DFT-r2SCAN predicts that cubic magnesium dioxide [Pa-3, No. 205] has a wavenumber of the most intense Raman band of 909 cm⁻¹, an area percentage of the strongest Raman peak of 43, an absolute Raman scattering efficiency of the strongest line of 190 ×10⁻⁹ per cm per sr, a total Raman efficiency S_tot of 450 ×10⁻⁹ per cm per sr and a mean optical dielectric constant of 2.85.
r2SCAN and r2SCAN+rVV10 predicts that rhombohedral C8H12FeK2N12 [R-3, No. 148] has a static dielectric constant κ of 4.8.
r2SCAN+rVV10 gives tetragonal Mg2TeSe [I-42d, No. 122] a ∂Pa/∂T at constant strain at 300 K of 0.72 MPa/K, a ∂Pb/∂T at constant strain at 300 K of 0.72 MPa/K and a c-axis thermal pressure coefficient at 300 K of 0.73 MPa/K.
r2SCAN+U predicts that monoclinic CuCrV4O12 [C2, No. 5] (remark: without LO-TO splitting) has a highest phonon wavenumber at q = 0 (without LO–TO splitting) of 944 cm⁻¹.
DFT-r2SCAN gives Nd2AlO3N [I4mm] a root-mean-square displacement of Nd along one axis at 298 K of 0.061 Å, a root-mean-square displacement of Al along one axis at 298 K of 0.061 Å, a root-mean-square displacement of O along one axis at 298 K of 0.074 Å and a root-mean-square displacement of N along one axis at 298 K of 0.073 Å.
DFT-r2SCAN predicts that α-samarium metaborate (calculated at 600 K) has a frequency at 50% cumulative lattice thermal conductivity for 100 nm grains of 204 cm⁻¹ and a frequency at 90% cumulative lattice thermal conductivity for 100 nm grains of 856 cm⁻¹.
DFT-r2SCAN gives AuGaO2 [R-3m] a formation energy relative to the convex hull of 3 meV atom⁻¹, an atomisation energy per atom of 4.32 eV atom⁻¹, a theoretical density of 10.31 g/cm^3 and an E_form (SOC) of -1.327 eV atom⁻¹.
DFT-r2SCAN gives Ba(BF4)2 [C2/m] a wavenumber shift per unit pressure of the highest-lying mode of 7.5 cm-1/GPa, a Grüneisen constant of the highest-frequency vibration of 0.27, a γ_min for phonon modes with ω ≥ 50 cm-1 of -1.9 and a bulk modulus of elasticity of 40 GPa.
r2SCAN+rVV10 and r2SCAN gives orthorhombic SrCaMgSbAs [Cmc21, No. 36] an elastic constant C44 of 26.9 GPa, an elastic constant C55 of 31.0 GPa and an elastic constant C66 of 37.2 GPa.
PBEsol on HSE06 bands + spin-orbit coupling predicts that holes in hexagonal mercury monoxide has an all-valley density-of-states mass m_DOS at 300 K of 3.8 m_0, an effective density of states N_eff at 300 K of 18 ×10¹⁹ per cm³, a modelled thermoelectric power at 1 × 10¹⁸ carriers/cm³ and 300 K of 630 uV/K, a modeled maximum power factor at 300 K of 6.9 μW/(cm K²), an ion-clamped dielectric constant of 5.40 and a static dielectric constant of 11.3.
r2SCAN+U and HSE06 predicts that rhombohedral Mg2MnWO6 [R3, No. 146] has a frequency of the most intense IR-active phonon of 486 cm⁻¹, a maximum IR mode intensity of 2003 km/mol, a sum of infrared (IR) band intensities of 9435 km/mol and a highest polar longitudinal optical phonon frequency of 808 cm⁻¹.
DFT-r2SCAN gives trigonal indium tellurate [P321, No. 150] a maximum Pockels coefficient r_max of 0.53 pm/V, a max. electro-optic FOM (n³r) of 4.20 pm/V and a largest n³r divided by the dielectric constant along the field of 0.37 pm/V.